{"compound": "wurtzite ZnO", "space_group": "P63mc", "system": "Rh on Zn's site, charge +2, spin 1/2, about Cs symmetry, nucleus: Rh with 5 O at 1.89 to 2.05 Å, part of the defect and with the most spin", "method": "PBEsol on HSE06 geometries", "remark": "transition-metal guests' couplings missed their lab check; the orbital term is left out, and may be large", "isotropic hyperfine constant a_iso of rhodium-103 [MHz]": 26.2, "anisotropic ¹⁰³Rh hyperfine constant b (A∥ = a + 2b) [MHz]": 22.4}
{"compound": "β-Si3N4", "space_group": "P63/m", "system": "Rh on Si's site, charge 0, spin 1/2, about Cs symmetry, nucleus: Rh with 4 N at 1.84 to 2.00 Å, part of the defect and with the most spin", "method": "HSE06 hybrid DFT", "remark": "transition-metal guests' couplings missed their lab check; the orbital term is left out, and may be large", "isotropic hyperfine constant a_iso of rhodium-103 [MHz]": 31.9, "anisotropic ¹⁰³Rh hyperfine constant b (A∥ = a + 2b) [MHz]": 16.7}